orthorhombic CaRh6Sn6 (space group Immm) | r2SCAN | imaginary dielectric function ε2 (interband only) at 0.5 eV 40 | imaginary dielectric function ε2 (interband only) at 0.75 eV 20 | imaginary dielectric function ε2 (interband only) at 1 eV 15 | imaginary dielectric function ε2 (interband only) at 1.25 eV 19 | imaginary dielectric function ε2 (interband only) at 1.5 eV 24 | imaginary dielectric function ε2 (interband only) at 2 eV 16